- Na2ZnSbH [P21/m, #11]: r²SCAN electrons per atom (filled shells, Zn 3d) 10, band centre from the valence band top (filled shells, Zn 3d) -7.02 eV, electrons per atom (filled shells, Sb 5s) 1.7, band centre from the valence band top (filled shells, Sb 5s) -8.40 eV, electrons per atom (filled shells, Sb 5p) 4.7, band centre from the valence band top (filled shells, Sb 5p) -1.27 eV
- Ce2Cl5F2 [Cmmm, #65]: r²SCAN+U electrons per atom (filled shells, Ce 5d) 1.3, band centre from the valence band top (filled shells, Ce 5d) -3.33 eV, electrons per atom (filled shells, Ce 4f) 0.9, band centre from the valence band top (filled shells, Ce 4f) -0.90 eV, electrons per atom (filled shells, Cl 3p) 5.3, band centre from the valence band top (filled shells, Cl 3p) -2.01 eV
- MnRh2Ir [P4/mmm, #123]: r²SCAN electrons per atom (filled shells, Mn 3d) 5.5, band centre from the Fermi level (filled shells, Mn 3d) -2.77 eV, electrons per atom (filled shells, Rh 4d) 8.2, band centre from the Fermi level (filled shells, Rh 4d) -2.91 eV, electrons per atom (filled shells, Ir 5d) 7.9, band centre from the Fermi level (filled shells, Ir 5d) -3.21 eV
- ZrFeIn5 [P4/mmm, #123]: r²SCAN electrons per atom (filled shells, Zr 4d) 3.3, band centre from the Fermi level (filled shells, Zr 4d) -2.29 eV, electrons per atom (filled shells, Fe 3d) 6.8, band centre from the Fermi level (filled shells, Fe 3d) -2.56 eV, electrons per atom (filled shells, In 5s) 1.1, band centre from the Fermi level (filled shells, In 5s) -6.22 eV
- Cs2AgU3Se8 [Cm, #8]: r²SCAN+rVV10 electrons per atom (filled shells, Cs 5p) 6.0, band centre from the Fermi level (filled shells, Cs 5p) -8.71 eV, electrons per atom (filled shells, Ag 4d) 9.8, band centre from the Fermi level (filled shells, Ag 4d) -3.47 eV, electrons per atom (filled shells, U 6d) 2.4, electrons per atom (filled shells, U 5f) 2.9
- C14H32Cl8Fe2N4O6 [P-1, #2]: r²SCAN+rVV10 electrons per atom (filled shells, C 2p) 2.8, band centre from the valence band top (filled shells, C 2p) -5.52 eV, electrons per atom (filled shells, O 2p) 4.8, band centre from the valence band top (filled shells, O 2p) -4.25 eV, electrons per atom (filled shells, Cl 3p) 5.6, band centre from the valence band top (filled shells, Cl 3p) -1.45 eV
- VCrMn [P4mm]: r²SCAN electrons per atom (filled shells, V 3d) 3.9, band centre from the Fermi level (filled shells, V 3d) -1.81 eV, electrons per atom (filled shells, Cr 3d) 5.1, band centre from the Fermi level (filled shells, Cr 3d) -2.23 eV, electrons per atom (filled shells, Mn 3d) 5.8, band centre from the Fermi level (filled shells, Mn 3d) -2.60 eV
- LiIn(CN2)2 [Pbcn]: r²SCAN electrons per atom (filled shells, N 2p) 4.0, band centre from the valence band top (filled shells, N 2p) -3.41 eV
- LaTh3Bi4 [Cmmm, #65]: r²SCAN+rVV10 electrons per atom (filled shells, Bi 6s) 1.5, band centre from the Fermi level (filled shells, Bi 6s) -11.27 eV, electrons per atom (filled shells, Bi 6p) 3.6, band centre from the Fermi level (filled shells, Bi 6p) -2.88 eV
- YRhBi2 [I4/mmm, #139]: r²SCAN+rVV10 electrons per atom (filled shells, Y 4d) 2.0, band centre from the Fermi level (filled shells, Y 4d) -2.68 eV, electrons per atom (filled shells, Rh 4d) 8.4, band centre from the Fermi level (filled shells, Rh 4d) -2.65 eV, electrons per atom (filled shells, Bi 6s) 1.7, band centre from the Fermi level (filled shells, Bi 6s) -11.30 eV
- inverse weberite ZnFeF5·2H2O: r²SCAN+U electrons per atom (filled shells, Zn 3d) 10, band centre from the valence band top (filled shells, Zn 3d) -2.95 eV, electrons per atom (filled shells, Fe 3d) 5.5, band centre from the valence band top (filled shells, Fe 3d) -5.59 eV, electrons per atom (filled shells, O 2p) 5.1, band centre from the valence band top (filled shells, O 2p) -3.46 eV
- NbWMo3 [C2/m, #12]: r²SCAN electrons per atom (filled shells, Nb 4d) 4.2, band centre from the Fermi level (filled shells, Nb 4d) -2.39 eV, electrons per atom (filled shells, W 5d) 4.8, band centre from the Fermi level (filled shells, W 5d) -2.79 eV, electrons per atom (filled shells, Mo 4d) 5.2, band centre from the Fermi level (filled shells, Mo 4d) -2.72 eV